DFT results

Calculations on an isolated sheet of As₃SbSe₃Te₃ with r2SCAN (remark: doubtful) yield an electron affinity of 4.78 eV.
Calculations on an isolated sheet of BiSbSeTe₂ in R3m (1 layer thick) with PBE+D3 (remark: doubtful) yield an electron affinity of 4.17 eV.